First-principles data

We ran ωB97M-V/SMD//B3LYP-D4 on the aqueous cleavage of the Sn-O bond of Sn(OH)3-OIn(OH)2(H2O) (a cluster model of an oxide of In, Ga, Zn or Sn, such as IGZO or ITO) by HF2⁻ (3 further explicit waters, etchant at 1 mol/L, a path on which the metal first binds the new group) (remark: this method missed its lab check; includes the metal's uptake of water; the metal may hold too few waters; forms with a further bridge, which can be much lower, were left out) and found that its Eel(TS1, Sn-F formation) − Eel(separated reactants) is -154.0 kJ/mol and its electronic energy change from the separated reactants to the second transition state, in which a new Sn–F bond is formed is -171.9 kJ/mol. We ran ωB97M-V/SMD//B3LYP-D4 on SiF₃-H with its Si-H bond oxidized by H₂O₂ and F⁻ in aqueous solution (3 extra explicit H2O, preassociated etchant at 1 mol/L, multistep oxidation) (remark: this method missed its lab check; no saddle was found, so a constrained structure stands in for it) and found that its Eel(TS1, Si-O formation) − Eel(separated reactants) is -27.8 kJ/mol. We ran ωB97M-V/SMD//B3LYP-D4 on OH⁻ attack on a SiF₃-OSiH₃ cluster representing SiO₂ with Si–O bond rupture in aqueous medium (6 additional explicit water molecules, 1 M etchant, associative mechanism) (remark: this method missed its lab check; no saddle was found, so a constrained structure stands in for it) and found that its Eel(TS1) − Eel(separated reactants) for Si–O bond formation with H transfer is -22.7 kJ/mol. We ran ωB97M-V/SMD//B3LYP-D4 on the aqueous oxidation of the Si-Si bond of SiH2(NH2)-SiH3 (a cluster model of silicon-rich nitride) by H2O2 (3 additional explicit water molecules, 1 M etchant, stepwise oxidation) (remark: this method missed its lab check; no saddle was found, so a constrained structure stands in for it) and found that its Eel(TS1, Si-O formation) − Eel(separated reactants) is 0.5 kJ/mol.